Calculated properties

Formula	Symmetry	Method	Result
HfSnSiGeO8	Imm2	PBEsol	unit cell dimension a 6.412 Å; lattice parameter b 6.517 Å; c-axis lattice parameter 5.997 Å; ρ_calc 6.970 g cm⁻³; ⟨dNN⟩ 1.865 Å
Th2FeN3	Immm	PBEsol	mean atomic volume 13.7 Å^3/atom